DFT results

formula  case  method  net unpaired spin inside the atomic Voronoi polyhedron [electrons]  l = 0 projected spin population in the atom's PAW sphere [electrons]  l = 1 component of the spin population in the atom's PAW sphere [electrons]
Si (silicon)  complex of a B substitutional and a C interstitial defect (B_Si–C_i), charge 0, spin 1/2, about C2v symmetry, nucleus: Si with 4 Si at 2.34 to 2.36 Å, 6.57 Å from the atom with the most spin, mean of 4 alike  HSE06  0.005  0.001  0.001